Simulation summary

compound, symmetry, functional, Fermi velocity v_F (rms) [×10⁶ m/s], Allen–Dynes logarithmically averaged phonon energy [meV], Allen–Dynes root-mean-square phonon frequency ω_2 [meV], λ⟨ω²⟩ [meV²], phonon energy at which the cumulative electron-phonon coupling λ(ω) reaches half its total [meV], maximum phonon energy [meV]
orthorhombic C2Hf3N, Immm, PBEsol + SOC, 0.89, 36, 51, 900, 56, 85
orthorhombic Ni2SnY2, Immm, PBEsol + SOC, 0.38, 13, 15, 86, 14, 28